## MoSe2 (space group Pa-3)
r2SCAN meta-GGA results
energy of formation: -0.35 eV per atom
experimental value: MoSe2 (P63/mmc): formation enthalpy = -234.4 kJ/mol (298 K, fluorine combustion calorimetry)